DFT results

Compound; System; Theory; Remark; Mean length of the S-Ru bonds to the surface [Å]; Mean Bader charge of a molecule's largest adsorbed fragment [e]; Change in the cell's dipole moment from the uninhibited surface (positive if its positive end points outward) [e Å]
clean Ru(0001); full inhibitor layer of diethyl sulfide (bound by Et2S → C2H5S* + C2H5*), 2.5 molecules per nm² in a 1.57 nm² surface cell; r²SCAN+rVV10; this form may be reached only by further steps; 2.31; -0.36; 1.85